Computed values

SnSi5C6 [Pm], Al substituting for Si (site 1 of 5), 1 in 10
functional: PET-OMat-S (machine-learned potential)
ΔE_sub: 1.16 eV

potassium hydrogen difluoride [#140]
functional: DFT-LDA
low-frequency dielectric constant: 5.2

TlGaSSe [#156], 2D sheet, 1 layer
functional: PBE+D3(BJ)
computed energy band gap: 0.41 eV

Sn2SSe3 [Cm]
functional: PBE+D3(BJ)
hole effective mass (harmonic mean over directions): 0.641 m_0

niobium titanium nitride Nb4TiN5 [#139]
functional: DFT (r2SCAN)
near-Fermi-level density of states (DOS, window half-width ≈ 0.4 eV): 0.420 states/eV per atom

ordered Zr0.5Ti0.5N [#166]
functional: optB88-vdW
remark: doubtful: it includes the strain energy of another functional's geometry
heat of formation: -2.14 eV/atom

VNbCN [#156], (11-20) surface plane, 4.4 Å film
functional: DFT (PBE)
mean nearest-neighbour distance: 1.997 Å
slab thickness between the outermost nuclei: 2.877 Å
smallest interatomic separation: 1.902 Å

copper indium aluminum oxide Cu2InAlO4 [#164]
functional: DFT (PBEsol)
softest optical mode frequency at q = 0 (negative if unstable): 50.88 1/cm
average electronic part of the relative permittivity: 5.544